{"formula": "Ga on Al's site near the interface of Al2O3 on Al0.25Ga0.75N(0001)", "case": "1.7 Å into the amorphous Al2O3 from interface 1, the Ga face, (0001), of Al0.25Ga0.75N against Al2O3, at a site bonded to 5 O", "xc": "r²SCAN", "remark": "one site in one model; shallow levels aren't counted", "stable charge across the gap of Al0.25Ga0.75N [e]": 0.00}